Calculations on CdZn2In2O6 (space group R3m) (+3% biaxial strain in the (11-20) plane, other dimensions held) with SevenNet-0 (machine-learned potential) (remark: without LO-TO splitting) yield a highest zone-center phonon of 571 cm-1.

Calculations on Al6 As2 P1 Sb3 (space group P3m1, #156) (+1.5% biaxial strain in the (0001) plane) with GGA-PBEsol (remark: without LO-TO splitting) yield a highest zone-center phonon of 413 cm-1.

Calculations on W7Ge (space group Pm-3) with MACE-MPA-0 (machine-learned potential) (remark: without LO-TO splitting) yield a highest zone-center phonon of 193 cm-1.

Calculations on Hf1 Pt1 Sr1 (space group P4/nmm, #129) with GGA-PBEsol (remark: without LO-TO splitting) yield a highest zone-center phonon of 162 cm-1.

With r²SCAN, we obtain for In4 N4 S1 Zn1 (space group R3m, #160) (+1% biaxial strain in the (0001) plane) (remark: without LO-TO splitting) a highest zone-center phonon of 590 cm-1.

With PET-MAD-S 1.6 (machine-learned potential), we obtain for Al2 S3 (space group R-3c, #167) (at 4 GPa) (remark: without LO-TO splitting) a highest zone-center phonon of 442 cm-1.

Calculations on Cd1 Hg1 Te7 Zn5 (space group R3m, #160) with GGA-PBEsol (remark: without LO-TO splitting) yield a highest zone-center phonon of 197 cm-1.

With GGA-PBEsol, we obtain for As1 Ba1 Br1 Mg1 (space group P4/nmm, #129) (-1% biaxial strain in the (110) plane) (remark: without LO-TO splitting) a highest zone-center phonon of 270 cm-1.

With PET-OMat-S (machine-learned potential), we obtain for Al1 Co1 Li2 O4 (space group P2/m, #10) (remark: without LO-TO splitting) a highest zone-center phonon of 633 cm-1.

With PET-OMat-S (machine-learned potential), we obtain for Ag1 Au2 Sn1 (space group P4/mmm, #123) (remark: without LO-TO splitting) a highest zone-center phonon of 148 cm-1.

With GGA-PBEsol, we obtain for Al2 Ti3 Zn1 (space group P4/mmm, #123) (remark: without LO-TO splitting) a highest zone-center phonon of 312 cm-1.

With GGA-PBEsol, we obtain for Cd2 Mg1 Se4 Zn1 (space group Pm, #6) (remark: without LO-TO splitting) a highest zone-center phonon of 275 cm-1.